Ca4Pd2N [I4/mmm], (100) surface, 11.7 Å film
functional: rev-vdW-DF2
remark: doubtful: the k-mesh, or the interpolation on it, may be too coarse
near-Fermi-level density of states (DOS, window half-width ≈ 0.2 eV): 0.434 states/eV per atom

Fe3Ni2 [Pmna], (100) surface, 6.0 Å film
functional: r²SCAN
near-Fermi-level density of states (DOS, window half-width ≈ 0.2 eV): 0.943 states/eV per atom
spin polarization around the Fermi energy: -72.06 %
largest atomic spin magnetic moment: 2.955 μ_B

tetragonal RhPtCu4 [P4/mmm], (110) face, 7.7 Å thin film
functional: TM
near-Fermi-level density of states (DOS, window half-width ≈ 0.2 eV): 0.942 states/eV per atom

tetragonal Mg6AuGa [I4/mmm], (100) face, 4.9 Å thin film
functional: r²SCAN
remark: doubtful
near-Fermi-level density of states (DOS, window half-width ≈ 0.2 eV): 0.345 states/eV per atom